Simulation summary

crystal; space group; system; functional; result
SnGe3; Imm2; (010) surface, 20.5 Å film, hydrogen-capped; r²SCAN+D3(BJ); computed energy band gap 0.00 eV
InNiGe; F-43m, no. 216; -; GGA-PBEsol; "elastic stiffness coefficient c44 29.07 GPa; isotropic Poisson ratio (VRH) 0.353; polycrystalline longitudinal elastic wave velocity vl 4.332 km s⁻¹; transverse sound velocity vt of the polycrystalline aggregate 2.065 km s⁻¹; ΘD (elastic) 268.1 K"